Simulation summary

[DD-PBE0 on HSE06 geometries] wurtzite GaN (space group P63mc), Ca on Ga's site next to Fe on Ga's site, charge -1, spin 5/2, about Cs symmetry, nucleus: Ga with 4 N at 1.95 to 1.96 Å, 3.16 Å from the atom with the most spin: e²qQ/h for ⁶⁹Ga = 1.34 MHz, atomic spin population (Voronoi partitioning) = 0.008 electrons
[PBEsol on HSE06 geometries] monoclinic Ga2O3, oxygen-site sulfur, charge +1, spin 1/2, on the O site with 3 Ga at a mean 1.91 Å, about C1 symmetry, nucleus: Ga with 5 O at 1.92 to 2.12 Å and 1 S at 2.32 Å, 2.32 Å from the atom with the most spin (remark: this charge is never the stable one; the sign means little, as η is near 1): e²qQ/h for ⁶⁹Ga = 8.76 MHz